AlN(10-10), with one NH2 on each top Al and one H on each top N, after adsorbing 8.6 HCl per nm², 0.93 nm² cell
functional: r²SCAN+rVV10
remark: from a provisional projection
average H–N ICOHP of added H bonded to 1 N: -8.41 eV
average covalent bond order ICOBI between H and N for newly added H bonded to 1 N: 0.79